{"formula": "SrYTe2", "sg": "R-3m", "xc": "r²SCAN+rVV10", "EFG tensor eigenvalue V_zz for Te [×10²¹ V/m²]": -0.19, "Te-site field-gradient asymmetry parameter": 0.00}
{"formula": "NaTlSiF6", "sg": "P312", "xc": "r2SCAN meta-GGA", "EFG tensor eigenvalue V_zz for Na [×10²¹ V/m²]": 1.12, "Na-site field-gradient asymmetry parameter": 0.00, "abs(C_Q) for Na [MHz]": 2.82, "max. NQR freq. (Na) [MHz]": 1.41, "EFG tensor eigenvalue V_zz for Tl [×10²¹ V/m²]": -4.85, "Tl-site field-gradient asymmetry parameter": 0.00}
{"formula": "Zn₅Ni₆Mn", "sg": "Cmmm", "xc": "r2SCAN meta-GGA", "EFG tensor eigenvalue V_zz for Mn [×10²¹ V/m²]": -1.14, "Mn-site field-gradient asymmetry parameter": 0.03, "abs(C_Q) for Mn [MHz]": 9.09, "max. NQR freq. (Mn) [MHz]": 2.73}
{"formula": "Ba6Rh2Pd", "sg": "P-31m", "xc": "r2SCAN meta-GGA", "EFG tensor eigenvalue V_zz for Ba [×10²¹ V/m²]": -6.31, "Ba-site field-gradient asymmetry parameter": 1, "abs(C_Q) for Ba [MHz]": 36.0, "max. NQR freq. (Ba) [MHz]": 20.8, "EFG tensor eigenvalue V_zz for Rh [×10²¹ V/m²]": -1.59, "Rh-site field-gradient asymmetry parameter": 0.00}
{"formula": "Mn₅SO₁₂H₈", "sg": "P1̄", "xc": "r²SCAN+U", "EFG tensor eigenvalue V_zz for S [×10²¹ V/m²]": -1.52, "S-site field-gradient asymmetry parameter": 0.98, "abs(C_Q) for S [MHz]": 2.55, "max. NQR freq. (S) [MHz]": 1.46}
{"formula": "Ti₅B₂Te", "sg": "I4/mcm", "xc": "r2SCAN meta-GGA", "EFG tensor eigenvalue V_zz for B [×10²¹ V/m²]": 0.48, "B-site field-gradient asymmetry parameter": 0.04, "abs(C_Q) for B [MHz]": 0.471, "max. NQR freq. (B) [MHz]": 0.236, "EFG tensor eigenvalue V_zz for Te [×10²¹ V/m²]": 10.8, "Te-site field-gradient asymmetry parameter": 0.00}
{"formula": "Ag₂Pt₅Pd₄", "sg": "C2/m", "xc": "r2SCAN meta-GGA", "EFG tensor eigenvalue V_zz for Ag [×10²¹ V/m²]": 0.83, "Ag-site field-gradient asymmetry parameter": 0.61}
{"formula": "AgYSrBr₆", "sg": "P3̄1c", "xc": "r²SCAN+rVV10", "EFG tensor eigenvalue V_zz for Ag [×10²¹ V/m²]": 0.069, "Ag-site field-gradient asymmetry parameter": 0.00, "EFG tensor eigenvalue V_zz for Sr [×10²¹ V/m²]": 0.112, "Sr-site field-gradient asymmetry parameter": 0.00, "abs(C_Q) for Sr [MHz]": 0.829, "max. NQR freq. (Sr) [MHz]": 0.138}
{"formula": "Y₂Ce₃LaN₆", "sg": "C2/m", "xc": "r2SCAN meta-GGA", "EFG tensor eigenvalue V_zz for La [×10²¹ V/m²]": 3.24, "La-site field-gradient asymmetry parameter": 0.38, "abs(C_Q) for La [MHz]": 16.2, "max. NQR freq. (La) [MHz]": 3.41, "EFG tensor eigenvalue V_zz for Y [×10²¹ V/m²]": -0.95, "Y-site field-gradient asymmetry parameter": 0.33}
{"formula": "LiSiBO4", "sg": "I-4", "xc": "r2SCAN meta-GGA", "EFG tensor eigenvalue V_zz for B [×10²¹ V/m²]": -0.087, "B-site field-gradient asymmetry parameter": 0.00, "abs(C_Q) for B [MHz]": 0.085, "max. NQR freq. (B) [MHz]": 0.043, "EFG tensor eigenvalue V_zz for O [×10²¹ V/m²]": 8.71, "O-site field-gradient asymmetry parameter": 0.50}
{"formula": "GaSb3Se6", "sg": "Cmc21", "xc": "r²SCAN+rVV10", "EFG tensor eigenvalue V_zz for Ga [×10²¹ V/m²]": 3.07, "Ga-site field-gradient asymmetry parameter": 0.22, "abs(C_Q) for Ga [MHz]": 12.7, "max. NQR freq. (Ga) [MHz]": 6.41}
{"formula": "Ta6PtGa", "sg": "Pm-3", "xc": "r2SCAN meta-GGA", "EFG tensor eigenvalue V_zz for Ta [×10²¹ V/m²]": -11.4, "Ta-site field-gradient asymmetry parameter": 0.10, "abs(C_Q) for Ta [MHz]": 872, "max. NQR freq. (Ta) [MHz]": 187, "EFG tensor eigenvalue V_zz for Pt [×10²¹ V/m²]": 0.00, "EFG tensor eigenvalue V_zz for Ga [×10²¹ V/m²]": 0.00}